Simulation summary

crystal	space group	system	method	result	experimental value
EuMgPd	Pnma	He interstitial (He$_{i}$)	DFT-r2SCAN	He binding energy (one added atom) -1.35 eV; partial atomic volume of a single added He atom 7.7 Å3; net cell magnetic moment change ΔM for one added He atom 0.04 μ_B	-
InBF4	Pnma	-	DD-RSH-CAM with spin-orbit coupling	calculated E$_{g}$ 7.00 eV	-
TmCu4Al8	I4/mmm	-	DFT-r2SCAN	heat of formation -0.33 eV atom⁻¹	-
CaPd$_{6}$As	Fm$\bar{3}$m	-	DFT-r2SCAN	average volume per atom 15.9 Å³/atom	-
LaTa$_{2}$O$_{6}$	C2/m	(110) surface plane	DFT-r2SCAN	γ$_{surf}$ 0.98 J m-2	-
Sc$_{6}$CN$_{2}$	C2/m	-	DFT-r2SCAN	elongation of the equilibrium morphology 1; equilibrium crystal shape (ECS) flatness 1.13; average surface energy γ$_{avg}$ of the Wulff particle 1.31 J m-2; 5 nm particle formation energy -0.958 eV atom⁻¹	-
AuP	Imma	(121) surface plane	the study of adsorption in HSE06 (starting from r2SCAN's structures)	O adsorption energy (HSE06) 0.89 eV; S adsorption energy (HSE06) 0.04 eV; oxygen adsorption energy minus sulfur adsorption energy with the HSE06 hybrid functional 0.85 eV	-
La$_{4}$Ge$_{5}$Si$_{2}$	P2/m	-	DFT-r2SCAN	heat of formation -0.79 eV atom⁻¹	-
Zr$_{4}$AlGe$_{7}$	I$\bar{4}$m2	-	DFT-r2SCAN	bulk modulus B$_{0}$ 118 GPa	-
stannite-type copper zinc germanium sulfide	-	(110) surface plane	DFT-r2SCAN	molecular H$_{2}$ adsorption energy (DFT, r2SCAN) -0.09 eV	-
dicopper antimonide	P4/nmm	-	DFT-PBEsol	modulus of rigidity (G) 41 GPa; modulus of elasticity in tension 108 GPa	Young's modulus 101 GPa (intermetallic grain in 70Bi-20Sb-10Cu solder, nanoindentation)
BaAg$_{2}$GeS$_{4}$	I222	no spin	r2SCAN+rVV10	heat of formation -0.94 eV atom⁻¹	-